Computed values

[RPBE at r²SCAN's lattice] α-quartz silica (space group #154), F_O–Hf_Si, C1 geometry, q = +1 (remark: further local modes may be missing): length of the defect's F-Si bond = 1.596 Å